Task: estimate the PBEsol with the coupling to phonons result for tetragonal Ga<sub>3</sub>Nb (I4/mmm).
Answer: linear specific heat coefficient 1.92 mJ/(mol K²)